First-principles data

W2V5Ti (I4/mmm), scandium dopant on a titanium site (Sc_Ti), 1/4 substitution | rev-vdW-DF2 (remark: doubtful: it includes the strain energy of another functional's geometry) | ΔE_sub: 1.01 eV
TaLaN2O (Fmm2), carbon dopant on a nitrogen site (CN) (4-fold site), 1/12 substitution | HSE06 (remark: doubtful: it includes the strain energy of another functional's geometry) | ΔE_sub: 4.00 eV
A15 Nb3Al (Pm-3n), Bi substituting for Nb, 1 in 24 | HSE06 | ΔE_sub: -0.02 eV
Nb2Cu3O8 (P-1), molybdenum dopant on a niobium site (MoNb), 1/4 substitution | r2SCAN (remark: not the ground state) | ΔE_sub: 2.38 eV
W3Si5C8 (Pm), boron dopant on a carbon site (BC) (site 7 of 8), 1/16 substitution | HSE06 | ΔE_sub: 0.40 eV
PdLuAs (P31m), gold dopant on a palladium site (AuPd), 1/9 substitution | PBEsol | ΔE_sub: 1.06 eV
BiBa2SbO6 (C2/m), zinc dopant on a bismuth site (ZnBi), 1/4 substitution | LDA (remark: doubtful: it includes the strain energy of another functional's geometry) | ΔE_sub: 0.52 eV
nickel dioxide, sulfur dopant on an oxygen site (SO) in a sheet, 1/24 substitution | r2SCAN | ΔE_sub: 1.17 eV
H6PNO4 (I-42d), antimony dopant on a phosphorus site (SbP), 1/4 substitution | PBEsol (remark: doubtful: it relaxed to a cell whose proportions differ from the given one's by over 8%) | ΔE_sub: 4.88 eV
Zn2IrTi (F-43m), niobium dopant on a titanium site (NbTi), 1/8 substitution | HSE06 | ΔE_sub: 0.50 eV
AgCo (P3m1), copper dopant on a silver site (CuAg) (site 1 of 2), 1/18 substitution | r2SCAN | ΔE_sub: -0.19 eV
TiTaSn4 (I4/mcm), Hf substituting for Ti, 1 in 4 | r2SCAN | ΔE_sub: 0.04 eV
D022 niobium trialuminide (I4/mmm), tin dopant on an aluminum site (SnAl) (site 1 of 2), 1/27 substitution | PET-OMat-S (machine-learned potential) | ΔE_sub: 1.32 eV
Ag4Rb2S3 (C2/m), arsenic dopant on a sulfur site (AsS) (site 2 of 3), 1/12 substitution | r2SCAN | ΔE_sub: 1.76 eV
Mo2LaRbO8 (P4/nnc), calcium dopant on a rubidium site (CaRb), 1/4 substitution | r2SCAN | ΔE_sub: -0.54 eV
VBa2N3 (Cmce), arsenic dopant on a nitrogen site (As_N) (site 2 of 3), 1/12 substitution | r2SCAN | ΔE_sub: 0.93 eV
NbTa (Fd-3m), titanium dopant on a niobium site (TiNb), 1/16 substitution | r2SCAN | ΔE_sub: 0.12 eV
In8TeS2Se5 (P3m1), chlorine dopant on a sulfur site (ClS) (site 1 of 2), 1/6 substitution | PET-OMat-S+D3(BJ) (machine-learned potential) | ΔE_sub: -0.01 eV
MoVSe2Te2 (P3m1), Sb substituting for Mo, 1 in 4 | MACE-MPA-0 (machine-learned potential) (remark: doubtful: it includes the strain energy of another functional's geometry) | ΔE_sub: 3.00 eV
Pt2Si3 (P63/mmc), germanium dopant on a platinum site (GePt), 1/12 substitution | PBEsol (remark: doubtful) | ΔE_sub: 2.34 eV
Cr3Si-type AlMo3, bismuth dopant on a molybdenum site (BiMo), 1/24 substitution | PBEsol | ΔE_sub: 3.84 eV
GaInCu6 (P-6m2), palladium dopant on a copper site (PdCu) (site 1 of 2), 1/36 substitution | r2SCAN+SOC (remark: doubtful: it includes the strain energy of another functional's geometry) | ΔE_sub: -0.81 eV
Al2NiSr (Cmcm), tin dopant on an aluminum site (SnAl), 1/16 substitution | r2SCAN | ΔE_sub: -0.14 eV
Al4InAu3Ca2 (P-4m2), cadmium dopant on an indium site (CdIn), 1/4 substitution | HSE06 | ΔE_sub: 0.21 eV